Calculations on a single Bi adatom on Si(111), with one Cl on each top Si atom with r2SCAN+rVV10 (remark: the adatom is metastable, as it's lower once it enters or rearranges the surface) yield a shortest adatom–Cl bond length at the global-minimum site of 3.87 Å, a height above the topmost atom of the clean surface at the most stable adsorption site of 3.19 Å, a Bader charge q in the most favorable site of 0.06 e and an absolute value of the Hirshfeld-projected spin moment on the adatom, most stable site of 2.84 Bohr magnetons.